formula; system; method; remark; result
NH2 on Cl-precovered Mo(110) (5.3 Cl/nm²); periodic surface cell of 1.12 square nanometres; rev-vdW-DF2; this method missed its lab check on clean surfaces; "ΔE_form (ref. NH3(g) and H2(g)) -0.92 eV; change in E_ads with respect to the pristine surface (positive = less strongly bound) 0.32 eV"
CH3CH2CH2 adsorbed on Si/Ti-terminated Ti5Si3(0001); -; r2SCAN+rVV10//rev-vdW-DF2; "the same calculation in rev-vdW-DF2 missed its lab check; run without spin, with rev-vdW-DF2's change with spin added; the program warned about an electronic state"; ΔE_form (ref. CH4(g) and H2(g)) 0.43 eV
N dopant at the O site of amorphous Ga-Zn-O with cation ratio Ga:Zn = 2:1; in place of an O atom that was bonded to Ga at 1.85 and 2.03 Å and Zn at 2.12 and 2.15 Å, Fermi level at the bottom of the conduction band, with 1/2 N2 and 1/2 O2 as references; HSE06; "a learned potential made the glass; not checked against measurements, and a related check on crystals missed; one site in one model"; defect formation energy E^f[X^q] for q = -1 3.23 eV
CH3C(C)C(CH2)CH3 adsorption on Ru/Si-terminated CsCl-type RuSi(110); -; rev-vdW-DF2; this method missed its lab check; ΔE_form (ref. CH4(g) and H2(g)) 5.39 eV